DFT results

formula & symmetry & system & theory & remark & result & measured \\
\hline
L12 CrNi$_3$ & - & - & r2SCAN & - & E$_f$ 0.02 eV atom⁻¹ & - \\
rhombohedral lithium magnesium sulfide (Li$_2$Mg$_2$S$_3$) & R-3m, No. 166 & - & MPB, on r2SCAN with the gap of HSE06 & - & minimum wavelength for anomalous GVD in a waveguide 629 nm & - \\
monoclinic barium gallium oxide (BaGa$_2$O$_4$) & P2$_1$, No. 4 & - & r2SCAN & without LO-TO splitting & highest phonon wavenumber at q = 0 (without LO–TO splitting) 785 cm⁻¹ & - \\
hexagonal strontium silver phosphide (SrAgP) & P6$_3$/mmc, No. 194 & - & r2SCAN+rVV10 & - & ε(0) 20.8 & - \\
tetragonal molybdenum manganese boride (Mo$_2$MnB$_2$) & P4/mbm, No. 127 & - & r2SCAN & - & crystal density 8.36 g cm⁻³; energy above the lowest-energy combination of other phases -64 meV/atom; cohesive energy per atom 5.87 eV atom⁻¹; electronic density of states at the Fermi level N(E$_F$) 0.33 per eV per atom & - \\
beta-BeO & - & - & r2SCAN & - & crystal density 2.92 g cm⁻³; energy above the lowest-energy combination of other phases 15 meV/atom; cohesive energy per atom 6.28 eV atom⁻¹ & density = 2.69 g/cm³ (β, tetragonal, theoretical density, high-temperature phase); BeO (P63mc): cohesive energy = 282.8 kcal/mol \\
Bi2HfO4S & P4/mmm & - & r2SCAN+rVV10, without spin-orbit coupling, over all directions & - & electron effective mass m* 0.22 m_0 & - \\
monoclinic CaSb$_2$O$_4$ & C2/m, No. 12 & - & r2SCAN & - & volume per atom 17.2 Å3/atom & - \\
monoclinic gallium aluminum nitride (GaAl$_7$N$_8$) & Cm, No. 8 & - & r2SCAN & - & r2SCAN-BTE κ$_l$ ∥ a at 300 K 124.96 W/m·K; phonon thermal conductivity along b at 300 K from r²SCAN Boltzmann transport calculations 147.12 W/m·K; κ$_L$,c(300 K) from DFT (r2SCAN) + phonon BTE 137.59 W/m·K; phonon MFP at 50% of cumulative κ$_L$ at 300 K from the Boltzmann transport equation with r2SCAN 655.3 nm; κ$_L$ (avg., isotopically pure, 300 K, r2SCAN-BTE) 142.90 W/m·K; Γ$_{4ph}$/Γ$_{total}$ of heat-carrying phonons at 300 K (r2SCAN, BTE) 2.0 % & - \\
Li2LuYFe2H12 & P-4m2 & temperature: 300 & r2SCAN & - & highest principal lattice thermal conductivity (LTC) at 300 K from an r2SCAN phonon BTE calculation 4.39 W/m·K; κ$_L$ (avg., isotopically pure, 300 K, r2SCAN-BTE) 4.20 W/m·K; Γ$_{4ph}$/Γ$_{total}$ of heat-carrying phonons at 300 K (r2SCAN, BTE) 12.0 %; phonon MFP at 50% of cumulative κ$_L$ at 300 K from the Boltzmann transport equation with r2SCAN 36.6 nm; r2SCAN-BTE κ$_l$ ∥ a at 300 K 4.39 W/m·K; phonon thermal conductivity along b at 300 K from r²SCAN Boltzmann transport calculations 4.39 W/m·K & - \\
perovskite SmScO$_3$ & - & - & r2SCAN & - & highest principal lattice thermal conductivity (LTC) at 300 K from an r2SCAN phonon BTE calculation 4.94 W/m·K & - \\
Mg10N & C2/m & - & r2SCAN & - & intrinsic resistivity at 300 K 12.0 μΩ cm & - \\
La3ZnTiS7 & P63 & - & HSE06 & - & calculated band gap E$_g$ 1.78 eV & - \\
Cs2WO3S & P-3 & (0001) surface & r2SCAN & - & surface formation energy 0.09 J m⁻² & - \\
trigonal calcium lanthanum bismuth telluride (Ca$_2$LaBiTe$_2$) & P-3m1, No. 164 & (01-13)-oriented surface & r2SCAN+rVV10 & - & surface formation energy 0.62 J m⁻² & - \\
CuMn2Te3 & Imm2 & - & r2SCAN & - & shear modulus G 10 GPa; E 28 GPa & - \\